Simulation summary

Calculations on a near-interface oxygen vacancy in the Al2O3/Ga-terminated GaAs(001) stack (4.7 Å into the amorphous Al2O3 from interface 2, the lower cation-terminated (001) face of GaAs against Al2O3, at a site bonded to 4 Al) with TASK (remark: one site in one model; a metastable level in HSE06; the same calculation in HSE06 missed its lab check) yield a trap energy ET − EV for the +1/0 transition, with respect to the GaAs valence band of 0.65 eV.